Simulation summary

| Crystal | Symmetry | Method | Result |
|---|---|---|---|
| CsPaTe3 | I4/mcm, tetragonal | r²SCAN+rVV10 | crystal density 6.01 g/cm^3; atomization energy per atom 4.17 eV/atom |
| Th3C | Immm | DFT-r2SCAN | crystal density 10.95 g/cm^3; atomization energy per atom 6.53 eV/atom; total density of states (TDOS) at EF 0.94 per eV per atom |
| Sr4AuN2I | R-3m, rhombohedral | DFT-r2SCAN | crystal density 5.68 g/cm^3; ΔE vs. competing phases 7 meV/atom; atomization energy per atom 3.70 eV/atom |
| LiMoF4 | P-1, triclinic | DFT-PBE | crystal density 4.09 g/cm^3; ΔE vs. competing phases 27 meV/atom; atomization energy per atom 4.59 eV/atom |
| RbMnF4 | Pbam | r²SCAN+U | crystal density 3.86 g/cm^3; ΔE vs. competing phases 12 meV/atom |
| Pt2AuCd3 | P4/mmm, tetragonal | DFT-r2SCAN | crystal density 14.54 g/cm^3; atomization energy per atom 3.33 eV/atom; total density of states (TDOS) at EF 0.26 per eV per atom |
| Cu2Cd(CN)4 | C2/m, monoclinic | DFT-r2SCAN | crystal density 3.09 g/cm^3; ΔE vs. competing phases 315 meV/atom; atomization energy per atom 5.01 eV/atom |
| Ba6Co5NbO17 | R3m | r²SCAN+U | crystal density 6.15 g/cm^3 |
| Co3Mn7O16 | Pm, monoclinic | r²SCAN+U | crystal density 5.08 g/cm^3; ΔE vs. competing phases 20 meV/atom |
| Cs4GeS4 | P4_2/nmc, tetragonal | DFT-PBE | crystal density 3.54 g/cm^3; ΔE vs. competing phases -34 meV/atom; atomization energy per atom 3.16 eV/atom |
| Th3Fe | Cmcm, orthorhombic | DFT (LDA) | crystal density 12.84 g/cm^3; total density of states (TDOS) at EF 1.12 per eV per atom |
| ZnHfO2F2 | P2/c | r²SCAN+rVV10 | crystal density 7.24 g/cm^3; ΔE vs. competing phases 63 meV/atom; atomization energy per atom 5.82 eV/atom |